Computed values

- AuCuS3 in C2/c, No. 15: r²SCAN formation energy 0.0 eV/atom
- SnCa2Ge2 in P4/mbm, No. 127: r²SCAN formation energy -0.6 eV/atom
- Mn2La2RbO7 in I4/mmm, No. 139: r2SCAN+U formation energy -2.7 eV/atom
- IrLa4O7 in C2/m, No. 12: r²SCAN formation energy -3.1 eV/atom
- Li2TeO4 in P4122, No. 91: r²SCAN formation energy -1.7 eV/atom
- Ta3NaO8 in Ibam, No. 72: r²SCAN formation energy -3.0 eV/atom
- AlCu4Pr in Cmmm, No. 65: r²SCAN formation energy -0.3 eV/atom
- BiAl2As in P-4m2, No. 115: r2SCAN+rVV10 formation energy -0.2 eV/atom
- rhombohedral perovskite CeBaO3: r2SCAN+rVV10 formation energy -3.5 eV/atom [experimental value: CeBaO3 (perovskite, Pnma): formation enthalpy -1688.6 kJ/mol (powder, 298 K, solution calorimetry)]
- InCdNa3 in P21/m, No. 11: r²SCAN formation energy -0.1 eV/atom
- La3Sb2Te in Immm, No. 71: GGA-PBEsol formation energy -1.4 eV/atom
- Li5H4 in P-3m1, No. 164: r2SCAN+rVV10 formation energy -0.4 eV/atom